Compound & Symmetry & Case & Method & Remark & Result \\
\hline
intermetallic TiNb3Co8 & P-4m2 & -0.5% isotropic strain within the (001) plane & MACE-MPA-0 (machine-learned potential) & - & energy relative to the unstrained cell 0.510 meV/atom; mean in-plane stress, positive in tension -1.300 GPa \\
HfZrTi2O8 & P422 & -4.5% uniaxial strain along [110], other dimensions held & r²SCAN & - & energy relative to the unstrained cell 24.42 meV/atom; uniaxial stress, positive in tension -16.77 GPa \\
VF2Cl & P4/mmm & +1.5% equibiaxial strain in (110), other strain components zero & GGA-PBE & doubtful & energy relative to the unstrained cell 4.669 meV/atom \\
ZrO2 & P42/nmc & -2% biaxial strain in the (110) plane & PET-OMAD-S (machine-learned potential) & - & energy relative to the unstrained cell 11.68 meV/atom; mean in-plane stress, positive in tension -8.924 GPa \\
GST124 (GeSb2Te4) & - & two-dimensional crystal, in-plane εxx = εyy = +2% & rSCAN & - & energy relative to the unstrained cell 6.122 meV/atom; mean in-plane stress, positive in tension 2.196 N/m \\
In2PSb & P3m1 & -3.6% equibiaxial strain in (10-10), other strain components zero & SevenNet-0 (machine-learned potential) & - & energy relative to the unstrained cell 23.97 meV/atom; mean in-plane stress, positive in tension -3.755 GPa \\
Ca2Ni6P5 (calcium nickel phosphide) & I4/mmm & uniaxial strain ε = +1.5% along [001] & MACE-MPA-0 (machine-learned potential) & - & energy relative to the unstrained cell 1.303 meV/atom; uniaxial stress, positive in tension 1.952 GPa \\
Ge2Si & I-4m2 & -1% biaxial strain in the (110) plane & Tersoff (force field) & - & energy relative to the unstrained cell 2.121 meV/atom; mean in-plane stress, positive in tension -1.580 GPa \\